Crystal & Space group & System & Method & Remark & Result & expt. \\
\hline
BaSr$_{3}$Sn$_{2}$ & Pmc2$_{1}$ & temp. 600 K & DFT (r2SCAN) & - & phononic part of the thermal conductivity 0.49 W/(m·K); monoisotopic lattice thermal conductivity 0.49 W/(m·K); κ$_{ph}$ with boundary scattering for 100 nm grains 0.44 W/(m·K); lattice heat diffusivity 0.47 mm²/s; heat capacity at constant volume (C$_{v}$) 1.03 MJ/(m³ K); mode-heat-capacity-weighted average anharmonic linewidth as a percentage of frequency 4.7 & - \\
RbMgI$_{3}$ & Pnma & temp. 300 K & r²SCAN+rVV10 & - & a-axis κ$_{ph}$ within one 100 nm crystallite 0.47 W/(m·K); b-axis lattice thermal conductivity of a single 100 nm grain 0.93 W/(m·K); lattice thermal conductivity along the c axis within a single 100 nm grain 0.37 W/(m·K) & - \\
SrAuO$_{2}$ & C2/m & temp. 300 K & DFT (r2SCAN) & - & a-axis κ$_{ph}$ within one 100 nm crystallite 6.2 W/(m·K); b-axis lattice thermal conductivity of a single 100 nm grain 3.0 W/(m·K); lattice thermal conductivity along the c axis within a single 100 nm grain 3.4 W/(m·K) & - \\
YSbSe3 & P21/m & electrons & r²SCAN+SOC & The undoped crystal's own electrons and holes change the coefficient by 10 μV/K or more up to 10¹⁸ per cm³ at 900 K, and the second set's often at heavier doping and lower temperature too. Those values hang on the gap, and on giving electrons and holes the same relaxation time. r2SCAN usually makes a gap too narrow. HSE06 gives these bands a gap of 1.27 eV & thermoelectric power (TEP) at 900 K with doping of 1e+18 per cubic centimetre -565 μV/K; thermoelectric power (TEP) at 900 K with doping of 1e+19 per cubic centimetre -406 μV/K; thermoelectric power (TEP) at 900 K with doping of 1e+20 per cubic centimetre -211 μV/K; thermoelectric power (TEP) at 900 K with doping of 1e+21 per cubic centimetre -63 μV/K & - \\
CaFe$_{4}$O$_{6}$ & Cmcm & - & hybrid DFT (HSE06) & - & ion-clamped dielectric constant 5.72; optical index n 2.39; birefringence 0.208; normal-incidence reflectivity from ε$_{∞}$ 0.168; electronic polarizability 17.0 Å³ per formula unit & - \\
Bi$_{2}$Se$_{3}$ & C2/m & - & r²SCAN and r²SCAN+rVV10 & - & ion-clamped dielectric constant 14.5; vibrational part of the static dielectric constant 30.3; optical index n 3.81; birefringence 0.764; normal-incidence reflectivity from ε$_{∞}$ 0.341; electronic polarizability 28.1 Å³ per formula unit & Bi2Se3 (R-3m): electronic permittivity = 29 (in the basal plane) \\
Si$_{2}$Te$_{3}$S & Cm & - & DFT (r2SCAN) & - & NLO coefficient d$_{powder}$ 9.90 pm/V; max. d$_{SHG}$ (all polarizations parallel) 15.9 pm/V; Miller's delta 0.070 pm/V & - \\
Sr2AlNbO6 & Fm-3m & holes & r²SCAN+SOC & - & (PF/τ)_max (300 K) 32 ×10¹⁰ W/(m K² s); (PF/τ)_max (600 K) 68 ×10¹⁰ W/(m K² s); (PF/τ)_max (900 K) 90 ×10¹⁰ W/(m K² s) & - \\